Computed values

The In_Si–Feᵢ pair in diamond cubic Si (charge +1, spin 2, about Cs symmetry, nucleus: Si with 4 Si at 2.36 Å, 5.93 Å from the atom with the most spin, mean of 2 alike) was studied in DD-PBE0 on HSE06 geometries (remark: the isotropic part lacks core polarization), where its ²⁹Si isotropic hyperfine coupling constant equals -3.40 MHz and its axial spin-dipolar term b of the ²⁹Si A-tensor (A∥ = a_iso + 2b) equals -0.73 MHz. Within DD-PBE0 on HSE06 geometries, Mn on Si's site in β-Si3N4 (P63/m) (charge 0, spin 3/2, about Cs symmetry, nucleus: Si with 4 N at 1.72 to 1.74 Å, 3.07 Å from the atom with the most spin) (remark: the isotropic part lacks core polarization) is found to have a ²⁹Si isotropic hyperfine coupling constant of -2.52 MHz and an axial spin-dipolar term b of the ²⁹Si A-tensor (A∥ = a_iso + 2b) of -0.61 MHz. An Oᵢ center in 4H-SiC (4H polytype, charge -1, spin 1/2, about Cs symmetry, nucleus: Si with 4 C at 1.87 to 1.89 Å, 2.73 Å from the atom with the most spin, mean of 2 alike) was studied in DD-PBE0 on HSE06 geometries (remark: this charge is never the stable one; probably depends on the cell's size; rough, as it's sensitive to the k-mesh; the isotropic part lacks core polarization), where its ²⁹Si isotropic hyperfine coupling constant equals -18.7 MHz and its axial spin-dipolar term b of the ²⁹Si A-tensor (A∥ = a_iso + 2b) equals -1.72 MHz.